Calculated properties

| crystal | case | method | remark | initial-state Ga 1s core-level binding energy shift relative to the Ga average in the defect-free film [eV] | initial-state chemical shift of the Ga 1s XPS binding energy from the same atom's defect-free value [eV] |
|---|---|---|---|---|---|
| InGaZnO$_4$ in a low-density amorphous state at 4.75 g/cm³ | Ga atom (bonded to 4 O; 3.39 Å from the defect) at an O vacancy (charge +2; the missing O was bonded to 2 In and 1 Ga; nearest metals In at 1.9 Å, In at 2.5 Å, Ga at 2.7 Å, Ga at 3.4 Å and In at 3.8 Å) | r2SCAN | not checked against measurements; a learned potential made the glass; without the cell's charged background, about 0.2 eV higher per unit of positive charge; with the core hole its sign may differ | -0.26 | -0.08 |